Computed values

With transition-state theory on rev-vdW-DF2//r2SCAN+rVV10, we obtain for the reaction C2H5O* → C2H4 + OH* at a full inhibitor layer of ethanol (bound by EtOH → C2H5O* + ½ H2; 5.9 per nm²) on pristine Mo(110) (A = 1.54 nm² per cell) (remark: r2SCAN+rVV10 missed its lab check on layers' densities and losses; the reference surface relaxed to a lower form; with estimated vibrations) a log10 of the forward rate coefficient in s⁻¹ at 250 °C of 5.1.

With transition-state theory on HSE06-D3(BJ)//r2SCAN+rVV10, we obtain for the reaction C8H11O2Si* + H* → C6H6 + C2H6O2Si* at a full inhibitor layer of trimethoxy(phenyl)silane (bound by SiPh(OMe)3 + H* → SiC8H11O2* + CH4O; 2.5 per nm²) on amorphous HfO2 surface bearing 6.7 OH groups per nm² (A = 1.19 nm² per cell) (remark: r2SCAN+rVV10 missed its lab check on layers' densities and losses; one patch of a glass that a learned potential made; other bonds change too; with estimated vibrations) a log10 of the forward rate coefficient in s⁻¹ at 250 °C of -4.8.

Calculations on the reaction C2H5S2* → C2H5S* + S* at a full inhibitor layer of 1,2-ethanedithiol (bound by ethanedithiol → C2H5S2* + ½ H2; 6.1 per nm²) on pristine Cu(111) (A = 1.48 nm² per cell) with transition-state theory on optB88-vdW//r2SCAN+rVV10 (remark: r2SCAN+rVV10 missed its lab check on layers' densities and losses; a surface atom is also pulled from its site; with estimated vibrations) yield a log10 of the forward rate coefficient in s⁻¹ at 250 °C of 4.0.

With transition-state theory on rev-vdW-DF2//r2SCAN+rVV10, we obtain for the reaction C4H9S* → C4H9* + S* at a full inhibitor layer of butanethiol (bound by BuSH → C4H9S* + ½ H2; 5.3 per nm²) on (2×1)-O/W(110) with 1/2 ML of O at 3-fold sites (A = 1.70 nm² per cell) (remark: r2SCAN+rVV10 missed its lab check on layers' densities and losses; with estimated vibrations) a log10 of the forward rate coefficient in s⁻¹ at 250 °C of 5.0.

Calculations on the reaction C2H3O2* → C2H2O + HO* at a full inhibitor layer of acetic acid (bound by AcOH → C2H3O2* + ½ H2; 7.2 per nm²) on bare Pt(111) (1.67 nm² cell) with transition-state theory on rev-vdW-DF2//r2SCAN+rVV10 (remark: r2SCAN+rVV10 missed its lab check on layers' densities and losses; a higher saddle may lie on the way; the saddle may be that of another motion; with estimated vibrations) yield a log10 of the forward rate coefficient in s⁻¹ at 250 °C of -17.7.

With transition-state theory on optB88-vdW//r2SCAN+rVV10, we obtain for the reaction C2H5S* → C2H4 + SH* at a full inhibitor layer of diethyl sulfide (bound by Et2S → C2H5S* + C2H5*; 2.5 per nm²) on pristine Ru(0001) (A = 1.57 nm² per cell) (remark: r2SCAN+rVV10 missed its lab check on layers' densities and losses; the reference surface relaxed to a lower form; with estimated vibrations) a log10 of the forward rate coefficient in s⁻¹ at 250 °C of 0.7.

With transition-state theory on optB88-vdW//r2SCAN+rVV10, we obtain for the reaction C4H10O3P* + H* → C4H10 + HO3P* at a full inhibitor layer of butylphosphonic acid (bound by BuPO3H2 + OH* → PC4H10O3* + H2O; 1.4 per nm²) on OH-terminated a-WO3 (4.1 OH/nm²) as a model for tungsten native oxide (A = 1.46 nm² per cell) (remark: r2SCAN+rVV10 missed its lab check on layers' densities and losses; a lower path may exist; one patch of a glass that a learned potential made; with estimated vibrations) a log10 of the forward rate coefficient in s⁻¹ at 250 °C of -12.9.

With transition-state theory on rev-vdW-DF2//r2SCAN+rVV10, we obtain for the reaction C8H11O2Si* + H* → C6H6 + C2H6O2Si* at a full inhibitor layer of trimethoxy(phenyl)silane (bound by SiPh(OMe)3 + H* → SiC8H11O2* + CH4O; 1.8 per nm²) on amorphous Al2O3 with 7.2 OH per nm² (1.11 nm² cell) (remark: r2SCAN+rVV10 missed its lab check on layers' densities and losses; one patch of a glass that a learned potential made; the slab has a lower form; with estimated vibrations) a log10 of the forward rate coefficient in s⁻¹ at 250 °C of -0.8.

With transition-state theory on optB88-vdW//r2SCAN+rVV10, we obtain for the reaction C4H10N* → C4H8 + NH2* at a full inhibitor layer of butylamine (bound by BuNH2 → C4H10N* + ½ H2; 5.6 per nm²) on TiN (100), bare (A = 1.78 nm² per cell) (remark: r2SCAN+rVV10 missed its lab check on layers' densities and losses; with estimated vibrations) a log10 of the forward rate coefficient in s⁻¹ at 250 °C of -10.0.

Calculations on the reaction C4H9S* → C4H9* + S* at a full inhibitor layer of butanethiol (bound by BuSH → C4H9S* + H*; 2.5 per nm²) on TiC (100), bare (A = 1.21 nm² per cell) with transition-state theory on rev-vdW-DF2//r2SCAN+rVV10 (remark: r2SCAN+rVV10 missed its lab check on layers' densities and losses; with estimated vibrations) yield a log10 of the forward rate coefficient in s⁻¹ at 250 °C of 8.8.